SrCrSi4O10 [No. 130] by r²SCAN+U and HSE06 => static relative permittivity 5.7
K2TiF6 (potassium hexafluorotitanate(IV)) [No. 164] by r²SCAN => static relative permittivity 7.8
TbNi(SO4)(OH)3 [No. 19] by r²SCAN+U and HSE06 => static relative permittivity 7.5
BaGa2O4 (barium gallate) [No. 36] by r²SCAN => static relative permittivity 10.7